Crystal  Space group  System  Method  Remark  Work function [eV]  experimental value
AuSn4  -  (010) film, about 12 Å thick, with In for the outermost Sn  GGA-PBEsol  doubtful  4.0  -
HfNiAuAl  P-3m1  (10-10) face, 11.0 Å film  HISS  -  3.9  -
Hf₂NiCu₃Ga₂  P3m1  (11-20) face, 4.1 Å film  r2SCAN meta-GGA  -  4.3  -
Ti₃TaRu₂  P4/mmm  (110) face, 8.6 Å film  HSE06 hybrid DFT  -  4.5  -
RhAuIn₄  P4/mmm  (101) face, 7.4 Å film  GGA-PBEsol  -  4.1  -
La₂NiS  Cmcm  (001) face, 6.2 Å film  HISS  -  2.8  -
body-centered cubic Ta  -  (311) face, 5.4 Å film  r2SCAN meta-GGA  -  3.8  Ta (Im-3m): work function = 4 eV (polycrystal, outgassed and annealed at high temperature in high vacuum)
CrIrNi  P21/m  (010) surface, 6.2 Å film  GGA-PBEsol  -  5.3  -
RhPd₅  P4/mmm  (110) face, 7.7 Å film  OFR2  -  5.1  -
Ti₂WRh  P4/mmm  (110) face, 8.7 Å film  HSE03  -  4.5  -
MoNi₂Cu  P4/mmm  (110) face, 7.3 Å film  mBEEF  -  4.5  -
MnFe4  R-3m  (0001) surface, 12.1 Å film  WC  -  3.7  -
Y₂Mo₂Ge₂C  C2/m  (100) face, 9.2 Å film  GGA-PBEsol  -  3.6  -
ordered Ta₀.₅Nb₁.₅C  Pmn2₁  (100) face, 4.6 Å film  r2SCAN meta-GGA  -  3.6  -
V₂Mo₂Al₃  R-3m  (0001) face, 18.4 Å film  r2SCAN meta-GGA  -  4.4  -
Ti₆AuGa₅  Immm  (001) face, 17.7 Å film  HISS  -  4.2  -
Hf₂ZnIn  P4/mmm  (110) face, 4.3 Å film  r2SCAN+SOC  -  3.7  -
Ba₂As  -  slab model of the (100) surface, about 10 Å thick  optB88-vdW  doubtful  2.3  -
CoIn₂  -  slab model of the (101) surface, about 8 Å thick, with Ir for the outermost Co  vdW-DF2  -  4.2  -
La₃Ta₂N₆  -  slab model of the (101) surface, about 12 Å thick  r2SCAN meta-GGA  -  2.4  -
SrCaAuAl  Amm2  (110) face, 10.9 Å film  GGA-PBEsol  -  3.2  -
In₃Se₄  -  neutral selenium vacancy (V_Se) (6-fold site) in a sheet, 28-atom cell  GGA-PBEsol  doubtful  5.0  -
Pd₆AuZn₂  -  slab model of the (010) surface, about 11 Å thick ({001} on the underlying tetragonal axes), with Pt for the outermost Pd  r2SCAN meta-GGA  -  5.6  -
PtTa₂Se₆  C2/m  nanosheet, 2 layers  optB88-vdW  doubtful  5.2  -